1. tantalum niobium vanadium carbide (TaNb₄VC₃) [P3m1], B_C defect (next to 3 Nb and 3 V), substitution level 1/12: HSE03 density of states N(E) averaged over approximately EF ± 0.4 eV 0.332 states/eV per atom
2. Cr3C2 [Cmcm], Mn substituting for Cr (site 1 of 2), 1 in 18: PBEsol density of states N(E) averaged over approximately EF ± 0.4 eV 0.768 states/eV per atom
3. NiAs-type titanium(II) selenide: r2SCAN+D3(BJ) density of states N(E) averaged over approximately EF ± 0.4 eV 0.672 states/eV per atom
4. WC-type molybdenum mononitride [P6̄m2]: mBEEF density of states N(E) averaged over approximately EF ± 0.4 eV 0.552 states/eV per atom
5. tantalum rhenium selenide (Ta₃ReSe₈) [Imm2]: LDA density of states N(E) averaged over approximately EF ± 0.4 eV 0.394 states/eV per atom
6. Ti7Co3 [P63mc], neutral Ti vacancy (site 3 of 3), 40-atom cell: r²SCAN density of states N(E) averaged over approximately EF ± 0.4 eV 1.137 states/eV per atom
7. yttrium cobalt silicide (YCo₂Si₂) [I4/mmm], Fe_Co defect, x_Fe = 25%: vdW-DF3-opt2 density of states N(E) averaged over approximately EF ± 0.4 eV 0.567 states/eV per atom
8. Sc-Ni-In compound Sc₂NiIn [P4/mmm], V_In⁰ defect, 32 atoms per supercell: PBEsol density of states N(E) averaged over approximately EF ± 0.4 eV 0.750 states/eV per atom
9. Y-Sc-Cu compound YSc₃Cu₄ [P4/mmm], Y_Sc⁰ defect (site 1 of 3), 32 atoms per supercell: PBEsol density of states N(E) averaged over approximately EF ± 0.4 eV 0.794 states/eV per atom
10. Mg-Sc-Pd compound Mg₂ScPd₃ [P4/mmm], Pd_Mg⁰ defect, 24 atoms per supercell: r2SCAN+SOC density of states N(E) averaged over approximately EF ± 0.4 eV 0.410 states/eV per atom
11. Mg-Sc-Zr compound MgScZr₂ [Pmm2], Mg_Zr⁰ defect (next to 4 Mg, 2 Sc and 6 Zr), 32 atoms per supercell: PBEsol density of states N(E) averaged over approximately EF ± 0.4 eV 1.118 states/eV per atom
12. Nb2Pt9Au [P4/mmm], Ta substituting for Nb, 1 in 8: optPBE-vdW density of states N(E) averaged over approximately EF ± 0.4 eV 0.517 states/eV per atom
13. barium chromium nitride (Ba₃CrN₃) [P6₃/m], B_N defect, substitution level 1/12: r²SCAN density of states N(E) averaged over approximately EF ± 0.4 eV 0.209 states/eV per atom, spin polarisation of the electronic states near the Fermi level -2.91 %, total spin magnetic moment of the cell 1.974 μB, largest atomic spin magnetic moment 0.128 μB
14. Mg-Zn-In compound Mg₆ZnIn₂ [P6̄2m], Cu_Mg defect (12-fold site), substitution level 1/18: r²SCAN density of states N(E) averaged over approximately EF ± 0.4 eV 0.366 states/eV per atom
15. Mg-Ir-Zn compound Mg₃IrZn₈ [Cm], V_Zn⁰ defect (site 2 of 4), 36 atoms per supercell: BLYP density of states N(E) averaged over approximately EF ± 0.4 eV 0.219 states/eV per atom
16. Mg7Zn [P-6m2]: rVV10 (remark: doubtful) density of states N(E) averaged over approximately EF ± 0.4 eV 0.339 states/eV per atom